Formula; Space group; Case; Theory; Remark; Result
Mo₂NbTa₄C₇; No. 8; Cr at the Mo position (site 1 of 2), 1/6 substitution; r2SCAN+rVV10; -; "DOS within ~0.4 eV of EF 0.358 states/eV per atom; spin polarization around the Fermi energy 3.05 %; total magnetization of the cell 2.516 μ_B; largest single-site spin moment (m_max) 2.352 μ_B"
Ca2Ir4CuGe3; C222; Al substituting for Ge (4-fold site), 1 in 9; DFT-PBEsol; -; DOS within ~0.4 eV of EF 0.390 states/eV per atom
MoTiB₄; No. 191; C at the B position, 1/16 substitution; hybrid DFT (HSE06); -; DOS within ~0.4 eV of EF 0.289 states/eV per atom
CaMg4Ge3; P4/mmm; -; DFT (r2SCAN); -; DOS within ~0.4 eV of EF 0.156 states/eV per atom
Al₅Mo; No. 182; In at the Mo position, 1/8 substitution; DFT-PBEsol; -; DOS within ~0.4 eV of EF 0.294 states/eV per atom
MoNi5; F-43m; -; DFT (LDA); -; DOS within ~0.4 eV of EF 0.985 states/eV per atom
In₃Zn₈La₃; No. 12; Mg at the In position (8-fold site), 1/6 substitution; DFT (r2SCAN); -; DOS within ~0.4 eV of EF 0.481 states/eV per atom
SnCuPd₂; No. 123; neutral Sn-on-Cu antisite, 32 atoms/cell; hybrid DFT (HSE06); -; DOS within ~0.4 eV of EF 0.354 states/eV per atom
In₆Ir; No. 123; Ag at the Ir position, 1/4 substitution; hybrid DFT (HSE06); -; DOS within ~0.4 eV of EF 0.417 states/eV per atom
CuAu₅; No. 189; Li at the Au position (next to 9 Au and 3 Cu), 1/30 substitution; r2SCAN+rVV10; doubtful: the average over energy may be far from the value at the Fermi level itself, and can even change the other way; DOS within ~0.4 eV of EF 0.312 states/eV per atom
CuAg₃Ba₄; No. 25; -; DFT-PBEsol; -; DOS within ~0.4 eV of EF 0.751 states/eV per atom
Fe₃O₄; No. 38; Sc at the Fe position (site 1 of 2), 1/18 substitution; DFT-PBEsol; doubtful: the cell isn't fully relaxed; "DOS within ~0.4 eV of EF 0.514 states/eV per atom; spin polarization around the Fermi energy -5.69 %; total magnetization of the cell 5.23 μ_B; largest single-site spin moment (m_max) 3.515 μ_B"
Ca2Pd4Ga3Sb; P-4m2; neutral Ca vacancy, 30-atom cell; DFT-PBEsol; -; DOS within ~0.4 eV of EF 0.459 states/eV per atom
Nb₄C₂SiSn; No. 187; -; r2SCAN+SOC; -; DOS within ~0.4 eV of EF 0.450 states/eV per atom
AlCu₄Ca₂Ge₃; No. 115; neutral vacant Cu site (site 3 of 3), 30 atoms/cell; HSE12s; -; DOS within ~0.4 eV of EF 0.351 states/eV per atom
Sn₄Ga₂Mn₆Y; No. 191; Cd at the Sn position (8-fold site), 1/12 substitution; DFT-PBEsol; -; "DOS within ~0.4 eV of EF 0.829 states/eV per atom; spin polarization around the Fermi energy -13.11 %; total magnetization of the cell 38.83 μ_B; largest single-site spin moment (m_max) 2.373 μ_B"